DFT results

cubic cobalt disilicide (Fm-3m), decohesion at a (111) layer of tungsten atoms substituting for cobalt, fluorite lattice, W sheet at 2.05 per nm² = 1 per 4 2D primitive cells, neutral cell, interplanar spacing at the cut 1.53 Å, Si termination on both cleaved faces by DFT (r2SCAN) (remark: not checked against measurements) -> change in relaxed work of separation per W atom (bulk-to-surface segregation energy, negative if embrittling) -0.90 eV, relative change in relaxed work of separation with respect to the pure crystal -8.8 %, relaxed work of separation W_sep (both surfaces combined) 3.06 J m⁻²